DFT results

We ran r2SCAN-D4//ωB97X-D3(BJ) on the gas-phase ion-pair formation e⁻ + TiF3(NH3) → TiF3⁻ + NH3⁺ + e⁻ (remark: not checked against measurements) and found that its Eth (thermochemical, 0 K) is 9.93 eV.

When a shorted LaNiO₃(001)/BaTiO₃(001)/LaNiO₃(001) MFM stack (tetragonal P4mm ferroelectric, NiO₂ electrode termination) (17 cation layers, BaO-terminated, cubic perovskite LaNiO₃ strained to match the film, abrupt interfaces, single domain) is calculated with r2SCAN+rVV10 (remark: not checked against measurements; sensitive to spin; a band edge is near the Fermi level in r2SCAN+rVV10, so carriers may spill into the film), the out-of-plane electric field Ez inside the film (negative if antiparallel to P) is -2.4 MV/cm.

We ran CCSD(T)//ωB97X-D3(BJ) on the gas-phase dissociative ionization e⁻ + CuCl(PH3) → CuCl + PH3⁺ + 2 e⁻ (remark: not checked against measurements) and found that its Eth (thermochemical, 0 K) is 11.66 eV.

When F on C's site next to a vacancy of Si in 4H-SiC in P63mc (4H polytype, charge -1, on the Si site with 4 C at 1.88 to 1.89 Å and the C site with 4 Si at 1.88 to 1.90 Å, atom: Si with 3 C at 1.83 to 1.84 Å and 1 F at 1.91 Å, 1.9 Å from the defect) is calculated with r²SCAN, the ground-state partial charge on silicon from Bader analysis is 2.77 e and the Δq_Bader(Si) relative to the pristine bulk is 0.03 e.